Computed values

cesium cadmium fluoride Cs3Cd2F7 in P21/m / r2SCAN+rVV10 / formation energy per atom: -2.77 eV per atom
scandium osmium oxide ScOs2O6 in P21/m / r²SCAN (remark: the magnetic order is undecided) / net magnetic moment μ: 0.05 μ_B/atom
cobalt iron vanadium oxide CoFeVO4 in Imma / r2SCAN+U / calculated Eg^dir: 1.03 eV
intermetallic Fe2BeGa in I4/mmm / r²SCAN / ρ_calc: 6.92 g/cm3 / E_compound − E_competing phases: 60 meV/atom / E_coh: 4.09 eV per atom / D(EF): 0.51 per eV per atom
calcium nickel oxide Ca2Ni5O12 in P-1 / r2SCAN+U / calculated band gap: 1.16 eV
BaAtI in P4/nmm / r2SCAN+rVV10 / calculated Eg^dir: 3.27 eV
radium barium hafnium oxide RaBaHf2O6 in P63/mmc / HSE / calculated Eg^dir: 4.81 eV / ρ_calc: 8.53 g/cm3 / E_compound − E_competing phases: 124 meV/atom
beryllium molybdate in P63 / r²SCAN / ρ_calc: 2.38 g/cm3 / E_compound − E_competing phases: 11 meV/atom / E_coh: 5.83 eV per atom